DFT results

crystal & space group & case & method & remark & result \\
\hline
FePtSi₂ & P4/mmm, tetragonal & - & DFT (r2SCAN) & - & density of states within about 0.2 eV of the Fermi energy 0.266 states/eV per atom; average Fermi velocity 7.615 10⁵ m/s; spin polarisation in the vicinity of the Fermi level 9.93 %; largest local spin magnetic moment μ_spin 1.725 μB \\
Pb2Sb2STe4 & R3m & - & DFT (LDA) & doubtful: it includes the strain energy of another functional's geometry & formation energy per atom -0.2 eV/atom \\
OsTlOCl4 & C2/m & - & r2SCAN+rVV10 & - & formation energy per atom -1.0 eV/atom \\
As₂OSeS & P1, triclinic & -0.8% biaxial strain in the (010) plane & HSE06+D3(BJ) & - & calculated direct gap Eg,dir 1.491 eV; E_strained − E_unstrained 0.348 meV per atom; average in-plane normal stress (+ tensile, − compressive) -0.359 GPa \\
ordered V₃W₀.₅Mo₀.₅ & P4/mmm, tetragonal & - & DFT (r2SCAN) & - & calculated electronic band gap 0.0 eV \\
BaNi₄O₈ & R3̄m, rhombohedral & - & hybrid DFT (HSE06) & doubtful: it includes the strain energy of another functional's geometry & formation energy per atom -1.3 eV/atom \\
MgHfN₂ & I4₁/amd, tetragonal & - & hybrid DFT (HSE06) & - & lowest optical phonon frequency at Γ (imaginary shown as negative) 135.9 cm⁻¹ \\
Sr₂PdPtBi₂ & Pc, monoclinic & - & hybrid DFT (HSE06) & - & calculated electronic band gap 0.0 eV \\